Calculated properties

[DFT-r2SCAN] Ga1 N2 Ti4 [No. 63]: Ti–N nearest-neighbor distance = 2.07 Å, Ti–Ga nearest-neighbor distance = 2.55 Å
[DFT-r2SCAN] Hg1 Mg1 S4 Zn2 [No. 121] (remark: signs depend on the cell's orientation): r63 (electronic contribution) = -2.13 pm/V, r41 (electronic contribution) = -2.10 pm/V
[r2SCAN+rVV10 and r2SCAN] bulk Janus 3R-molybdenum sulfoselenide: conduction-band Fröhlich electron–phonon coupling constant = 0.023, binding energy of the electron polaron = 0.78 meV, conduction-band polaron mass = 0.65 m_e, Fröhlich coupling constant α for holes = 0.025, E_b (hole polaron) = 0.88 meV, m_pol (holes) = 0.82 m_e
[HSE06 + SOC] Pt2 Rb1 Se3 [No. 166], holes: largest ratio of power factor to scattering time at 300 K = 12 ×10¹⁰ W/(m K² s), largest ratio of power factor to scattering time at 600 K = 24 ×10¹⁰ W/(m K² s), largest ratio of power factor to scattering time at 900 K = 34 ×10¹⁰ W/(m K² s)
[DFT-r2SCAN] Ba2IrO5 [Pnma]: rms atomic displacement of barium per Cartesian direction at 0 K = 0.038 Å, rms atomic displacement of iridium per Cartesian direction at 0 K = 0.027 Å, rms atomic displacement of oxygen per Cartesian direction at 0 K = 0.061 Å
[DFT-r2SCAN] B1 La1 S3 [No. 33], at 600 K: phononic part of the thermal conductivity for heat flow along the crystallographic a axis = 0.64 W/m·K, lattice thermal conductivity along the b axis = 0.90 W/m·K, lattice thermal conductivity along [001] = 1.1 W/m·K
[r2SCAN and HSE06] Al2 Ni1 S4 [No. 74]: static k value = 11.0
[HSE06 + SOC] Ba2LaSnS5 [Cmc21]: intrinsic a-axis thermopower at 300 K = 4 μV/K, intrinsic a-axis thermopower at 600 K = 2 μV/K, intrinsic a-axis thermopower at 900 K = 3 μV/K, intrinsic Seebeck coefficient along the b axis at 300 K = -23 μV/K, intrinsic Seebeck coefficient along the b axis at 600 K = -62 μV/K, intrinsic Seebeck coefficient along the b axis at 900 K = -178 μV/K
[DFT-r2SCAN] AlB2-type yttrium diboride: sum of the 0 K compliance matrix elements S11 and S12 = 2.65 1/TPa, elastic compliance S13 at 0 K = -0.57 1/TPa, elastic compliance S33 at 0 K = 3.12 1/TPa
[HSE06 + SOC] Bi1 Rb1 S2 [No. 166], holes: absolute Seebeck coefficient S(T = 600 K) at doping level N = 1e+18 cm⁻³ = 824 μV/K, absolute Seebeck coefficient S(T = 600 K) at doping level N = 1e+19 cm⁻³ = 625 μV/K, absolute Seebeck coefficient S(T = 600 K) at doping level N = 1e+20 cm⁻³ = 427 μV/K, absolute Seebeck coefficient S(T = 600 K) at doping level N = 1e+21 cm⁻³ = 228 μV/K
[DFT-HSE06] Mn2SiO4 [Pnma]: ε_∞ = 3.25, index of refraction = 1.80, Δn = 0.041, sub-gap reflectivity R = 0.082, electronic polarisability = 8.32 Å³ per formula unit [experiment: refractive index = 1.807 (tephroite, natural mineral), size of the birefringence = 0.047 (tephroite, at 589 nm)]
[DFT-r2SCAN] orthorhombic ZnSb [Pbca]: rms atomic displacement of zinc per Cartesian direction at 0 K = 0.052 Å, rms atomic displacement of antimony per Cartesian direction at 0 K = 0.039 Å
[DFT-r2SCAN] Nb3 S6 Sn1 [No. 182], Nb(3d) photoemission peak, reference: niobium, in space group 229: binding energy relative to the Fermi level = 203.41 eV, BE shift = 1.11 eV, core-level binding energy shift due to initial-state effects = 1.12 eV, core-level shift due to final-state effects = -0.02 eV
[DFT-r2SCAN] Hg1 Mg1 S2 [No. 115]: NLO coefficient d_powder = 15.3 pm/V, largest nonlinear optical coefficient d with fundamental and second harmonic polarised in the same direction = 20.9 pm/V, Miller's delta = 0.153 pm/V
[r2SCAN+rVV10] As3 Bi1 Ga4 [No. 215] (remark: may be too low, without LO-TO splitting): upper limit of the phonon spectrum = 261 cm^-1
[r2SCAN+rVV10] Bi1 F1 Mg1 O2 [No. 99], at 300 K: phononic part of the thermal conductivity for heat flow along the crystallographic a axis = 9.6 W/m·K, lattice thermal conductivity along the b axis = 9.6 W/m·K, lattice thermal conductivity along [001] = 3.7 W/m·K